monoclinic Tl2MnNpTe4 (thallium manganese neptunium telluride) [P2/m, monoclinic] | r2SCAN+rVV10 | neptunium 5f occupation number per atom 4.0 | centroid of the occupied Np 5f PDOS (EF = 0) -1.43 eV | tellurium 5s occupation number per atom 1.7 | centroid of the occupied Te 5s PDOS (EF = 0) -10.93 eV | tellurium 5p occupation number per atom 4.5 | centroid of the occupied Te 5p PDOS (EF = 0) -2.44 eV